Simulation summary

| Crystal | Case | Functional | Remark | N 1s XPS peak shift in binding energy, referenced to the N site bonded to 2 C and Sn in the gas-phase TDMASn precursor [eV] |
|---|---|---|---|---|
| (101) face of alpha-cristobalite SiO$_2$ with 2.4 O-bound trimethylsilyl groups and 2.4 OH groups per square nanometre | N atom (in a molecule with no bond to the surface; bonded to 2 C and Sn; one of 3 alike) of intact adsorbed Sn(NMe2)4, areal coverage of 0.61 per square nanometer | PBEsol ΔSCF on r2SCAN+rVV10 geometries | not checked against measurements; one of several forms of this termination; at best metastable, as a reacted form is lower | -0.60 |